{"compound": "Hf3MnO", "space_group": "Pm-3m", "method": "DFT (PBEsol)", "enthalpy of formation [eV/atom]": -0.9}
{"compound": "Ti6Mn3TlCd2", "space_group": "Cmmm", "method": "PET-OMat-S (machine-learned potential)", "enthalpy of formation [eV/atom]": -0.2}
{"compound": "CaMg2As2", "space_group": "P-3m1", "method": "MACE-MPA-0 (machine-learned potential)", "enthalpy of formation [eV/atom]": -0.9}
{"compound": "ScAsS3Se", "space_group": "P1", "method": "r2SCAN+D3(BJ)", "remark": "doubtful: it includes the strain energy of another functional's geometry", "enthalpy of formation [eV/atom]": -0.8}
{"compound": "MgAg2GeS4", "space_group": "I-42m", "method": "SCAN", "enthalpy of formation [eV/atom]": -0.6}
{"compound": "HfTa2V3C6", "space_group": "P4/mmm", "method": "PET-MAD-S 1.6 (machine-learned potential)", "enthalpy of formation [eV/atom]": -0.7}
{"compound": "Zr3HfSi4", "space_group": "Pm", "method": "MACE-MPA-0 (machine-learned potential)", "enthalpy of formation [eV/atom]": -0.9}
{"compound": "K2MgCdSb2", "space_group": "P-4m2", "method": "WC", "enthalpy of formation [eV/atom]": -0.5}
{"compound": "Ca6Se4S", "space_group": "C2", "method": "DFT (r2SCAN)", "enthalpy of formation [eV/atom]": -2.1}
{"compound": "Ba4SiGeO8", "space_group": "Pmn21", "method": "DFT (r2SCAN)", "enthalpy of formation [eV/atom]": -3.0}
{"compound": "KSnAlF6", "space_group": "P1", "method": "AM05", "remark": "doubtful: it includes the strain energy of another functional's geometry", "enthalpy of formation [eV/atom]": -2.9}
{"compound": "Ba4SSe3", "space_group": "Cmmm", "method": "PET-OMat-S (machine-learned potential)", "enthalpy of formation [eV/atom]": -2.1}
{"compound": "Cd2Ga2O5", "space_group": "R3m", "method": "DFT-LDA", "enthalpy of formation [eV/atom]": -1.7}
{"compound": "CuAl3Sb2Te2", "space_group": "P-4m2", "method": "rev-vdW-DF2", "enthalpy of formation [eV/atom]": -0.3}
{"compound": "AuPbCl3", "space_group": "Pm", "method": "optB86b-vdW", "enthalpy of formation [eV/atom]": -0.8}
{"compound": "ScZr2MgN", "space_group": "P4/mmm", "method": "hybrid DFT (HSE06)", "enthalpy of formation [eV/atom]": -0.8}
{"compound": "La7Tl", "space_group": "Fm-3m", "method": "LAK", "remark": "doubtful: it includes the strain energy of another functional's geometry", "enthalpy of formation [eV/atom]": 0.0}
{"compound": "NiPtH6", "space_group": "R-3", "method": "DFT (PBEsol)", "enthalpy of formation [eV/atom]": 0.1}
{"compound": "Sc2InGa2N5", "space_group": "I4mm", "method": "PET-OMAD-S (machine-learned potential)", "enthalpy of formation [eV/atom]": -0.8}
{"compound": "Hg6ZnS2Se5", "space_group": "R3m", "method": "DFT (PBEsol)", "enthalpy of formation [eV/atom]": -0.3}
{"compound": "Mg2ZrCu", "space_group": "P4/mmm", "method": "mBEEF", "enthalpy of formation [eV/atom]": 0.0}
{"compound": "Mg5Ni", "space_group": "P4/mmm", "method": "MACE-MPA-0 (machine-learned potential)", "enthalpy of formation [eV/atom]": 0.0}
{"compound": "LaPdGaAl", "space_group": "R3m", "method": "PET-OMAD-S (machine-learned potential)", "enthalpy of formation [eV/atom]": -0.7}
{"compound": "YHSeS", "space_group": "Pm", "method": "DFT-LDA", "enthalpy of formation [eV/atom]": -1.4}
{"compound": "BaCa2Ag", "space_group": "P4/mmm", "method": "r2SCAN-L", "enthalpy of formation [eV/atom]": -0.1}
{"compound": "Cd4SeS2Te", "space_group": "Pm", "method": "hybrid DFT (HSE06)", "enthalpy of formation [eV/atom]": -0.7}
{"compound": "Cu4Zn2Si2Se7S", "space_group": "Pm", "method": "optB88-vdW", "remark": "doubtful: it includes the strain energy of another functional's geometry", "enthalpy of formation [eV/atom]": -0.4}
{"compound": "CaSn2Sb", "space_group": "P4/mmm", "method": "PBEsol+D3(BJ)", "remark": "doubtful: it includes the strain energy of another functional's geometry", "enthalpy of formation [eV/atom]": -0.5}
{"compound": "MgSiPSb", "space_group": "Cc", "method": "rMS-RPBEl", "enthalpy of formation [eV/atom]": -0.2}
{"compound": "CaMgGe", "space_group": "P4/nmm", "method": "DFT (PBEsol)", "enthalpy of formation [eV/atom]": -0.6}
{"compound": "Mg7In", "space_group": "Fm-3m", "method": "DFT (PBEsol)", "enthalpy of formation [eV/atom]": 0.0}
{"compound": "MoSn2", "space_group": "I4/mcm", "method": "PET-OMAD-S (machine-learned potential)", "enthalpy of formation [eV/atom]": -0.1}